formula; symmetry; method; 300 K resistivity of 8-nm-wide square nanowires calculated with the r²SCAN functional [μΩ·cm]
Al3 Au3 Os1 Ru1; No. 99; r²SCAN; 16.6
Sn1 Tc2 W1; No. 225; r²SCAN; 52.5
ThIr2B2C; I4/mmm; r²SCAN; 36.4
half-Heusler MgNiSb; -; r²SCAN; 19.4
H1 K2; No. 164; r²SCAN; 29.7
Al1 Zn2 Zr1; No. 123; r²SCAN; 29.3
B2 RhAl; Pm-3m; r²SCAN; 35.8
Cu2 I1 La2; No. 194; r²SCAN; 75.9
fluorite-type PtGa2; -; r²SCAN; 21.1
Cu1 Li2 Si2; No. 141; r²SCAN; 26.6
Li12 Sb3 Sn1; No. 221; r²SCAN; 80.0
palladium monohydride; No. 216; r²SCAN; 19.7
As1 Sb1 Th1; No. 129; r²SCAN; 38.6
titanium monoboride; No. 63; r²SCAN; 13.5
Ag3 Li2; No. 166; r²SCAN; 10.8
zirconium tin carbide MAX phase; -; r²SCAN; 25.7
In4 K1; No. 139; r²SCAN; 35.9
Heusler LuAu2In; -; r²SCAN; 28.3
La3YSb2; P-4m2; r²SCAN; 112.4
Al1 B2 Be2 Cu1; No. 115; r²SCAN; 17.6
Au1 Cs2; No. 139; r²SCAN; 80.8
Ir1 Si2 Th1; No. 63; r²SCAN; 30.8
Ti2CrFe4Be; P4/mmm; r²SCAN; 69.3
NiCuSn2; P-3m1; r²SCAN; 16.4